{"compound": "L12 InPt3", "system": "partner: SrTiO3(001)", "method": "r²SCAN+rVV10 with HSE06's edges", "r2SCAN+rVV10 n-type SBH with SrTiO3(001) using band edges from HSE06 [eV]": 0.86, "ΦBp at the SrTiO3(001) interface (r2SCAN+rVV10, HSE06 band edges) [eV]": 2.49}